Calculated properties

With SevenNet-0 (machine-learned potential), we obtain for LaAuIn5 (P4/mmm) a Hill-averaged shear modulus G_H of 8.96 GPa, a Young's modulus (Voigt–Reuss–Hill average) of 25.31 GPa, a stiffness matrix element C11 of 57.74 GPa, a stiffness matrix element C12 of 41.68 GPa, a stiffness matrix element C13 of 44.45 GPa and a stiffness matrix element C33 of 60.35 GPa.
Calculations on Sn2GeC (P-6m2) with PET-OMAD-S (machine-learned potential) yield a Hill-averaged shear modulus G_H of 16.26 GPa, a Young's modulus (Voigt–Reuss–Hill average) of 43.44 GPa, a stiffness matrix element C11 of 58.02 GPa, a stiffness matrix element C12 of 22.76 GPa, a stiffness matrix element C13 of 38.83 GPa and a stiffness matrix element C33 of 111.3 GPa.
With SevenNet-l3i5 (machine-learned potential), we obtain for CoPtSi2 (Pmc21) a Hill-averaged shear modulus G_H of 50.22 GPa, a Young's modulus (Voigt–Reuss–Hill average) of 137.0 GPa, a ν_VRH of 0.364, a polycrystalline longitudinal sound velocity of 4.956 km s⁻¹, a transverse elastic wave velocity in the polycrystal of 2.292 km s⁻¹ and a Debye temperature Θ_D from the average sound velocity of 323.1 K.
Calculations on Cu2GaAlO4 (P-3m1) with SevenNet-l3i5 (machine-learned potential) yield a Hill-averaged shear modulus G_H of 64.07 GPa, a Young's modulus (Voigt–Reuss–Hill average) of 170.1 GPa, a stiffness matrix element C11 of 239.1 GPa, a stiffness matrix element C12 of 80.39 GPa, a stiffness matrix element C13 of 106.0 GPa and a stiffness matrix element C33 of 508.6 GPa.